DFT results

We ran r2SCAN+rVV10//rev-vdW-DF2 on the elementary step CHCHCCH(O)CH2CH2CCH* + O* → CHCHCCH(O)CH2CH2CC* + OH* on Rh(100) (remark: not checked against measurements) and found that its reaction energy (each species adsorbed separately) is -0.10 eV.
When an O atom (bonded to 3 In and 1 Zn; 2.54 Å from the defect) at interstitial H (charge -1; as H on metal; nearest metals Zn at 2.0 Å, In at 2.0 Å, Zn at 2.0 Å, Zn at 2.3 Å and Zn at 3.1 Å) in amorphous ternary oxide containing indium and zinc in a mole ratio of 2 to 1 is calculated with r²SCAN (remark: not checked against measurements; a learned potential made the glass; it may ionize in a larger cell; usually not the lowest form at this charge; without the cell's charged background, about 0.2 eV higher per unit of positive charge; with the core hole its sign may differ), the initial-state O 1s binding-energy shift (relative to its element's mean in the defect-free film) is 0.00 eV and the initial-state O 1s binding-energy shift (relative to the same atom without the defect) is -0.21 eV.
We ran PBEsol on the band of the antisymmetric Sn-C stretch of CH3 bonded to Sn (2 modes per cell) at the reacting site before the step O-SnMe3* + H2O → O-SnMe2(OH)* + CH4 (earlier: SnMe4 binds at O-H and loses Me as CH4) on InGaZnO4 (amorphous, surface OH: 6.9 nm⁻²) (1.2 nm² per periodic cell) (remark: not checked against measurements; one small patch, and a learned potential made the glass; rough, from few k-points) and found that its infrared intensity (per cell, summed over both in-plane directions) is 120 km/mol.
When an Ag monomer on Ag(110) is calculated with PBEsol (remark: the same calculation in r2SCAN+rVV10 missed its lab check on barriers), the hopping diffusion barrier in the easiest direction is 0.319 eV, the hopping diffusion barrier in the second easiest direction is 1.091 eV and the barrier for exchange with a surface atom is 0.343 eV.
We ran PBEsol on the band of the Si-O stretch of OH bonded to Si (mixed with the motion of the slab's own bonds; 2 modes per cell) at the reacting site before the step O-HfCl3* + iPrOH → O-HfCl2(OiPr)* + HCl (earlier: HfCl4 binds at O-H and loses Cl as HCl) on α-cristobalite SiO2(101) surface with 4.9 single silanol groups per nm² (1.6 nm² per periodic cell) and found that its mean length of the stretching bonds is 1.623 Å.
When the reaction PH2C(CH3)3(g) → PHC(CH3)3* + H* (dissociative adsorption; PHC(CH3)3 goes to the In atom and H to the As atom) at two bonded surface atoms (bare In and bare As) on clean InAs (110) facet (in-plane supercell area 1.57 nm²) is calculated with transition-state theory on ωB97M-V//r2SCAN+rVV10 (remark: r2SCAN+rVV10 missed its lab check on barriers), the log10 of the rate constant of crossing the barrier in s⁻¹ (from the adsorbed state, 400 °C) is 0.2, the log10 of the rate constant of crossing the barrier in s⁻¹ (from the adsorbed state, 550 °C) is 2.5 and the log10 of the rate constant of crossing the barrier in s⁻¹ (from the adsorbed state, 700 °C) is 4.1.
We ran HISS + one-dimensional multiphonon theory with HSE06 coupling on a rhenium-on-tin substitution in cassiterite (tin dioxide) (M_tot = 0 μ_B at q = +3, M_tot = 1 μ_B at q = +2) (remark: the repulsion is overstated; such values missed their lab check badly, and real capture can be far faster) and found that its direct multiphonon capture cross-section at 300 K (hole capture at charge +2) is 2.7e-23 cm².
When an ordered monolayer of the thiol C10H5F17S (R-SH → RS* + ½ H2, R = 1H,1H,2H,2H-perfluorodecyl) on bare Al(111) surface (3.63 molecules per square nanometre, with 1 in the computational cell) is calculated with optB88-vdW on rev-vdW-DF2 geometries (remark: not checked against measurements; noisy by about 0.05 eV), the work function of the uncoated surface is 4.23 eV.
When an extra O atom in amorphous W39Si23N38 (mean over cells) is calculated with r²SCAN (remark: not checked against measurements; a most stable site has a host atom moved to another place, and a lower one may have been missed; a site's energy may be too low, if the glass itself settled; a cell of the glass isn't fully settled; a learned potential made the glass), the zero-point correction to the solution energy at the most stable site (from triplet O2 gas) is 0.05 eV.
When the reactant complex of the gas-phase protolysis Sc(Me-amd)Cp2 + HCl → Sc(Me-amd)CpCl + CpH (singlet; Me-amd: N,N'-dimethylacetamidinate) is calculated with ωB97X-D3(BJ), the H-C distance (bond that the reaction forms) is 2.93 Å and the H-C Mayer bond order (bond that the reaction forms) is 0.00.
We ran r²SCAN on Ti occupying Si sites at the coincidence-lattice interface of tetragonal WSi2(110) against N-terminated TiN(111) (solute replacing the most open Si atom, one per 0.71 nm², 4:9 surface-cell coincidence, 0.2° rotation, strain on TiN 1.2% and 0.4%) (remark: not checked against measurements; an idealized interface, with no sites tried inside the TiN; the solute relaxes over 1 Å off that site) and found that its segregation energy from a substitutional site in bulk WSi2 (negative if bound) is -1.99 eV.
When the gas-phase reaction MoO2(acac)2 + cyclo[NHSiH2NHSiH2] → MoO2(cyclo[NSiH2NHSiH2])(acac) + Hacac (second reactant: a molecular model of a silazane ring of two Si; surface modeled: silicon nitride; Hacac: acetylacetone (enol), acac: acetylacetonate) is calculated with ωB97X-D3(BJ), the Mo-N distance (new bond in the first product) is 1.92 Å, the Mo-N Mayer bond order (new bond in the first product) is 0.95, the Hirshfeld charge on the Mo in the first product is 0.95 e, the H-O distance (new bond in the second product) is 1.01 Å and the H-O Mayer bond order (new bond in the second product) is 0.86.
When gaseous Mo(N(CH3)2)3(NH2) is calculated with ωB97X-D3(BJ), the dipole moment is 0.26 D.
When acidic hydrolytic scission of Ge-H in the SiGe cluster model GeH(SiH3)2-H by H3O⁺ in water (with 3 extra water molecules treated explicitly, 1 mol L⁻¹ etchant, direct pathway involving no adduct) is calculated with PBE0-D3(BJ)/SMD//B3LYP-D4 (remark: this method missed its lab check; the change with temperature is unreliable; ωB97M-V's barriers for Ge and SiGe are far above those from measured etch rates), the log10 of the Eyring rate per bond in s⁻¹ (80 °C, 1 mol/L of etchant) is -10.1 and the log10 of the Eyring rate per bond in s⁻¹ (160 °C, 1 mol/L of etchant) is -7.5.
When Si-terminated NiSi2(111) with subsurface interstitial F (weakest-bound F at 5.9 atoms/nm² (3/cell), most stable site at 2.58–5.16 Å depth, others still adsorbed) is calculated with BEEF-vdW on rescaled rev-vdW-DF2 geometries (remark: the same calculation in rev-vdW-DF2 missed its lab check on pure metals), the energy relative to F on the surface is 3.45 eV.
When the third saddle point along the reaction coordinate for Zr–O cleavage by HF2⁻ in water (ZrO2 modeled as a Zr(OH)3-OZr(OH)3 cluster) (6 further explicit waters, etchant at 1 mol/L, a path on which the metal first binds the new group; at this point: Zr-O forms and Zr-O breaks) is calculated with ωB97M-V/SMD//B3LYP-D4, the Zr-O Wiberg bond order (bond to the leaving group) is 0.08, the intrinsic atomic orbital charge on the central Zr is 1.81 e, the intrinsic atomic orbital charge on the leaving O is -0.86 e and the Zr-O Wiberg bond order (forming bond) is 0.32.